DFT results

At the binary-encounter-Bethe (BEB) theory on Hartree-Fock orbitals with an ωB97M-V threshold level, gaseous Sr(O2CH) (name: (formato)strontium) (remark: not checked against measurements) shows a Maxwellian-averaged ionization rate coefficient at an electron temperature of 2 eV of 4.8e-15 m³/s, a Maxwellian-averaged ionization rate coefficient at an electron temperature of 3 eV of 1.5e-14 m³/s, a Maxwellian-averaged ionization rate coefficient at an electron temperature of 5 eV of 4.1e-14 m³/s and a Maxwellian-averaged ionization rate coefficient at an electron temperature of 10 eV of 1.1e-13 m³/s.
According to binary-encounter-Bethe (BEB) theory on Hartree-Fock orbitals with an ωB97M-V threshold, gaseous MoCl5(SMe) (name: pentachloro(methanethiolato)molybdenum) (remark: not checked against measurements; its ionization threshold is unsure; Hartree-Fock's electronic state may differ from DFT's; spin-contaminated) has a Maxwellian-averaged ionization rate coefficient at an electron temperature of 2 eV of 4.9e-16 m³/s, a Maxwellian-averaged ionization rate coefficient at an electron temperature of 3 eV of 4.4e-15 m³/s, a Maxwellian-averaged ionization rate coefficient at an electron temperature of 5 eV of 3.1e-14 m³/s and a Maxwellian-averaged ionization rate coefficient at an electron temperature of 10 eV of 1.7e-13 m³/s.
According to binary-encounter-Bethe (BEB) theory on Hartree-Fock orbitals with an ωB97M-V threshold, gaseous RhOF2 (name: difluorooxorhodium) (remark: not checked against measurements; Hartree-Fock's electronic state may differ from DFT's) has a Maxwellian-averaged ionization rate coefficient at an electron temperature of 2 eV of 3.3e-17 m³/s, a Maxwellian-averaged ionization rate coefficient at an electron temperature of 3 eV of 4.1e-16 m³/s, a Maxwellian-averaged ionization rate coefficient at an electron temperature of 5 eV of 4.1e-15 m³/s and a Maxwellian-averaged ionization rate coefficient at an electron temperature of 10 eV of 3.1e-14 m³/s.
At the binary-encounter-Bethe (BEB) theory on Hartree-Fock orbitals with an ωB97M-V threshold level, gaseous Ni(CO)2(NCMe) (name: (acetonitrile)dicarbonylnickel) (remark: not checked against measurements; its ionization threshold is unsure; Hartree-Fock's electronic state may differ from DFT's) shows a Maxwellian-averaged ionization rate coefficient at an electron temperature of 2 eV of 4.7e-16 m³/s, a Maxwellian-averaged ionization rate coefficient at an electron temperature of 3 eV of 2.6e-15 m³/s, a Maxwellian-averaged ionization rate coefficient at an electron temperature of 5 eV of 1.5e-14 m³/s and a Maxwellian-averaged ionization rate coefficient at an electron temperature of 10 eV of 8e-14 m³/s.
At the binary-encounter-Bethe (BEB) theory on Hartree-Fock orbitals with an ωB97M-V threshold level, gaseous Ga(SiH3) (name: (silyl)gallium) (remark: not checked against measurements) shows a Maxwellian-averaged ionization rate coefficient at an electron temperature of 2 eV of 8.7e-16 m³/s, a Maxwellian-averaged ionization rate coefficient at an electron temperature of 3 eV of 4.6e-15 m³/s, a Maxwellian-averaged ionization rate coefficient at an electron temperature of 5 eV of 2.1e-14 m³/s and a Maxwellian-averaged ionization rate coefficient at an electron temperature of 10 eV of 8.2e-14 m³/s.
According to binary-encounter-Bethe (BEB) theory on Hartree-Fock orbitals with an ωB97M-V threshold, gaseous HfCl3(StBu) (name: (tert-butanethiolato)trichlorohafnium) (remark: not checked against measurements; Hartree-Fock's electronic state may differ from DFT's) has a Maxwellian-averaged ionization rate coefficient at an electron temperature of 2 eV of 4.7e-16 m³/s, a Maxwellian-averaged ionization rate coefficient at an electron temperature of 3 eV of 4.3e-15 m³/s, a Maxwellian-averaged ionization rate coefficient at an electron temperature of 5 eV of 3.1e-14 m³/s and a Maxwellian-averaged ionization rate coefficient at an electron temperature of 10 eV of 1.7e-13 m³/s.
At the binary-encounter-Bethe (BEB) theory on Hartree-Fock orbitals with an ωB97M-V threshold level, gaseous RhHCl (name: chlorohydridorhodium) (remark: not checked against measurements; Hartree-Fock's electronic state may differ from DFT's) shows a Maxwellian-averaged ionization rate coefficient at an electron temperature of 2 eV of 3e-16 m³/s, a Maxwellian-averaged ionization rate coefficient at an electron temperature of 3 eV of 2.4e-15 m³/s, a Maxwellian-averaged ionization rate coefficient at an electron temperature of 5 eV of 1.5e-14 m³/s and a Maxwellian-averaged ionization rate coefficient at an electron temperature of 10 eV of 7e-14 m³/s.
At the binary-encounter-Bethe (BEB) theory on Hartree-Fock orbitals with an ωB97M-V threshold level, gaseous Al(OMe)2 (name: dimethoxoaluminium) (remark: not checked against measurements) shows a Maxwellian-averaged ionization rate coefficient at an electron temperature of 2 eV of 4.2e-16 m³/s, a Maxwellian-averaged ionization rate coefficient at an electron temperature of 3 eV of 2.7e-15 m³/s, a Maxwellian-averaged ionization rate coefficient at an electron temperature of 5 eV of 1.5e-14 m³/s and a Maxwellian-averaged ionization rate coefficient at an electron temperature of 10 eV of 7.6e-14 m³/s.
At the binary-encounter-Bethe (BEB) theory on Hartree-Fock orbitals with an ωB97M-V threshold level, gaseous HfF2(NH2) (name: amidodifluorohafnium) (remark: not checked against measurements; Hartree-Fock's electronic state may differ from DFT's) shows a Maxwellian-averaged ionization rate coefficient at an electron temperature of 2 eV of 4.6e-16 m³/s, a Maxwellian-averaged ionization rate coefficient at an electron temperature of 3 eV of 2.4e-15 m³/s, a Maxwellian-averaged ionization rate coefficient at an electron temperature of 5 eV of 1.2e-14 m³/s and a Maxwellian-averaged ionization rate coefficient at an electron temperature of 10 eV of 5.4e-14 m³/s.
At the binary-encounter-Bethe (BEB) theory on Hartree-Fock orbitals with an ωB97M-V threshold level, gaseous V(NEtMe)3 (name: tris(ethylmethylamido)vanadium) (remark: not checked against measurements; its ionization threshold is unsure; Hartree-Fock's electronic state may differ from DFT's) shows a Maxwellian-averaged ionization rate coefficient at an electron temperature of 2 eV of 1.2e-15 m³/s, a Maxwellian-averaged ionization rate coefficient at an electron temperature of 3 eV of 7.6e-15 m³/s, a Maxwellian-averaged ionization rate coefficient at an electron temperature of 5 eV of 4.4e-14 m³/s and a Maxwellian-averaged ionization rate coefficient at an electron temperature of 10 eV of 2.3e-13 m³/s.
According to binary-encounter-Bethe (BEB) theory on Hartree-Fock orbitals with an ωB97M-V threshold, gaseous GaH3(py) (name: trihydrido(pyridine)gallium) (remark: not checked against measurements) has a Maxwellian-averaged ionization rate coefficient at an electron temperature of 2 eV of 4.6e-16 m³/s, a Maxwellian-averaged ionization rate coefficient at an electron temperature of 3 eV of 3.5e-15 m³/s, a Maxwellian-averaged ionization rate coefficient at an electron temperature of 5 eV of 2.2e-14 m³/s and a Maxwellian-averaged ionization rate coefficient at an electron temperature of 10 eV of 1.1e-13 m³/s.
According to binary-encounter-Bethe (BEB) theory on Hartree-Fock orbitals with an ωB97M-V threshold, gaseous W(CO)2(NH3) (name: amminedicarbonyltungsten) (remark: not checked against measurements; Hartree-Fock's electronic state may differ from DFT's) has a Maxwellian-averaged ionization rate coefficient at an electron temperature of 2 eV of 1.7e-15 m³/s, a Maxwellian-averaged ionization rate coefficient at an electron temperature of 3 eV of 7.9e-15 m³/s, a Maxwellian-averaged ionization rate coefficient at an electron temperature of 5 eV of 3.3e-14 m³/s and a Maxwellian-averaged ionization rate coefficient at an electron temperature of 10 eV of 1.3e-13 m³/s.
At the binary-encounter-Bethe (BEB) theory on Hartree-Fock orbitals with an ωB97M-V threshold level, gaseous Ti(OH) (name: hydroxotitanium) (remark: not checked against measurements; Hartree-Fock's electronic state may differ from DFT's; a ground state's spin is unsure) shows a Maxwellian-averaged ionization rate coefficient at an electron temperature of 2 eV of 1.3e-15 m³/s, a Maxwellian-averaged ionization rate coefficient at an electron temperature of 3 eV of 5.4e-15 m³/s, a Maxwellian-averaged ionization rate coefficient at an electron temperature of 5 eV of 2e-14 m³/s and a Maxwellian-averaged ionization rate coefficient at an electron temperature of 10 eV of 6.5e-14 m³/s.
At the binary-encounter-Bethe (BEB) theory on Hartree-Fock orbitals with an ωB97M-V threshold level, gaseous MoMe(CO) (name: carbonyl(methyl)molybdenum) (remark: not checked against measurements; Hartree-Fock's electronic state may differ from DFT's) shows a Maxwellian-averaged ionization rate coefficient at an electron temperature of 2 eV of 6.9e-16 m³/s, a Maxwellian-averaged ionization rate coefficient at an electron temperature of 3 eV of 4.1e-15 m³/s, a Maxwellian-averaged ionization rate coefficient at an electron temperature of 5 eV of 2.1e-14 m³/s and a Maxwellian-averaged ionization rate coefficient at an electron temperature of 10 eV of 9.1e-14 m³/s.
At the binary-encounter-Bethe (BEB) theory on Hartree-Fock orbitals with an ωB97M-V threshold level, gaseous RuI (name: ruthenium monoiodide) (remark: not checked against measurements; Hartree-Fock's electronic state may differ from DFT's) shows a Maxwellian-averaged ionization rate coefficient at an electron temperature of 2 eV of 1.1e-15 m³/s, a Maxwellian-averaged ionization rate coefficient at an electron temperature of 3 eV of 6.3e-15 m³/s, a Maxwellian-averaged ionization rate coefficient at an electron temperature of 5 eV of 3e-14 m³/s and a Maxwellian-averaged ionization rate coefficient at an electron temperature of 10 eV of 1.1e-13 m³/s.
According to binary-encounter-Bethe (BEB) theory on Hartree-Fock orbitals with an ωB97M-V threshold, gaseous RhCl(CO)2 (name: dicarbonylchlororhodium) (remark: not checked against measurements; Hartree-Fock's electronic state may differ from DFT's) has a Maxwellian-averaged ionization rate coefficient at an electron temperature of 2 eV of 2.9e-16 m³/s, a Maxwellian-averaged ionization rate coefficient at an electron temperature of 3 eV of 2.4e-15 m³/s, a Maxwellian-averaged ionization rate coefficient at an electron temperature of 5 eV of 1.5e-14 m³/s and a Maxwellian-averaged ionization rate coefficient at an electron temperature of 10 eV of 8.1e-14 m³/s.
At the binary-encounter-Bethe (BEB) theory on Hartree-Fock orbitals with an ωB97M-V threshold level, gaseous Mo(NtBu)(OH) (name: (tert-butylimido)(hydroxo)molybdenum) (remark: not checked against measurements; Hartree-Fock's electronic state may differ from DFT's) shows a Maxwellian-averaged ionization rate coefficient at an electron temperature of 2 eV of 6.6e-16 m³/s, a Maxwellian-averaged ionization rate coefficient at an electron temperature of 3 eV of 4.3e-15 m³/s, a Maxwellian-averaged ionization rate coefficient at an electron temperature of 5 eV of 2.5e-14 m³/s and a Maxwellian-averaged ionization rate coefficient at an electron temperature of 10 eV of 1.3e-13 m³/s.
At the binary-encounter-Bethe (BEB) theory on Hartree-Fock orbitals with an ωB97M-V threshold level, gaseous CF3OCF=CF2 (name: perfluoro(methyl vinyl ether)) (remark: not checked against measurements) shows a Maxwellian-averaged ionization rate coefficient at an electron temperature of 2 eV of 6.6e-17 m³/s, a Maxwellian-averaged ionization rate coefficient at an electron temperature of 3 eV of 5.9e-16 m³/s, a Maxwellian-averaged ionization rate coefficient at an electron temperature of 5 eV of 5e-15 m³/s and a Maxwellian-averaged ionization rate coefficient at an electron temperature of 10 eV of 3.8e-14 m³/s.
According to binary-encounter-Bethe (BEB) theory on Hartree-Fock orbitals with an ωB97M-V threshold, gaseous YH2 (name: yttrium dihydride) (remark: not checked against measurements; Hartree-Fock's electronic state may differ from DFT's) has a Maxwellian-averaged ionization rate coefficient at an electron temperature of 2 eV of 1.6e-15 m³/s, a Maxwellian-averaged ionization rate coefficient at an electron temperature of 3 eV of 6.9e-15 m³/s, a Maxwellian-averaged ionization rate coefficient at an electron temperature of 5 eV of 2.6e-14 m³/s and a Maxwellian-averaged ionization rate coefficient at an electron temperature of 10 eV of 8.2e-14 m³/s.
According to binary-encounter-Bethe (BEB) theory on Hartree-Fock orbitals with an ωB97M-V threshold, gaseous GeH2F2 (name: difluorogermane) (remark: not checked against measurements) has a Maxwellian-averaged ionization rate coefficient at an electron temperature of 2 eV of 2.5e-17 m³/s, a Maxwellian-averaged ionization rate coefficient at an electron temperature of 3 eV of 3.4e-16 m³/s, a Maxwellian-averaged ionization rate coefficient at an electron temperature of 5 eV of 3.4e-15 m³/s and a Maxwellian-averaged ionization rate coefficient at an electron temperature of 10 eV of 2.5e-14 m³/s.
According to binary-encounter-Bethe (BEB) theory on Hartree-Fock orbitals with an ωB97M-V threshold, gaseous AgCl(CO) (name: carbonylchlorosilver) (remark: not checked against measurements; Hartree-Fock's electronic state may differ from DFT's) has a Maxwellian-averaged ionization rate coefficient at an electron temperature of 2 eV of 3.5e-16 m³/s, a Maxwellian-averaged ionization rate coefficient at an electron temperature of 3 eV of 2.6e-15 m³/s, a Maxwellian-averaged ionization rate coefficient at an electron temperature of 5 eV of 1.5e-14 m³/s and a Maxwellian-averaged ionization rate coefficient at an electron temperature of 10 eV of 7.5e-14 m³/s.
At the binary-encounter-Bethe (BEB) theory on Hartree-Fock orbitals with an ωB97M-V threshold level, gaseous FeCp(CO) (name: carbonyl(cyclopentadienyl)iron) (remark: not checked against measurements; Hartree-Fock's electronic state may differ from DFT's) shows a Maxwellian-averaged ionization rate coefficient at an electron temperature of 2 eV of 6.8e-16 m³/s, a Maxwellian-averaged ionization rate coefficient at an electron temperature of 3 eV of 4.1e-15 m³/s, a Maxwellian-averaged ionization rate coefficient at an electron temperature of 5 eV of 2.2e-14 m³/s and a Maxwellian-averaged ionization rate coefficient at an electron temperature of 10 eV of 1.1e-13 m³/s.
At the binary-encounter-Bethe (BEB) theory on Hartree-Fock orbitals with an ωB97M-V threshold level, gaseous ZrCl4(NCMe) (name: (acetonitrile)tetrachlorozirconium) (remark: not checked against measurements; Hartree-Fock's electronic state may differ from DFT's) shows a Maxwellian-averaged ionization rate coefficient at an electron temperature of 2 eV of 3.6e-16 m³/s, a Maxwellian-averaged ionization rate coefficient at an electron temperature of 3 eV of 3.6e-15 m³/s, a Maxwellian-averaged ionization rate coefficient at an electron temperature of 5 eV of 2.7e-14 m³/s and a Maxwellian-averaged ionization rate coefficient at an electron temperature of 10 eV of 1.5e-13 m³/s.
According to binary-encounter-Bethe (BEB) theory on Hartree-Fock orbitals with an ωB97M-V threshold, gaseous Nb(NtBu)(NEt2) (name: (tert-butylimido)(diethylamido)niobium) (remark: not checked against measurements; Hartree-Fock's electronic state may differ from DFT's; a ground state's spin is unsure) has a Maxwellian-averaged ionization rate coefficient at an electron temperature of 2 eV of 1.8e-15 m³/s, a Maxwellian-averaged ionization rate coefficient at an electron temperature of 3 eV of 9.3e-15 m³/s, a Maxwellian-averaged ionization rate coefficient at an electron temperature of 5 eV of 4.8e-14 m³/s and a Maxwellian-averaged ionization rate coefficient at an electron temperature of 10 eV of 2.2e-13 m³/s.